First-principles data

Task: estimate the PBE result for the (110) surface plane of rock-salt hafnium monocarbide (6.6 Å thick).
Answer: work function 3.30 eV
Experimentally, HfC (Fm-3m) has a work function of 3.4 eV.

Q: What does PBE+D3(BJ) give for As₂GaLiNa₂ (space group Cmce)?
A: The computed band gap is 0.65 eV.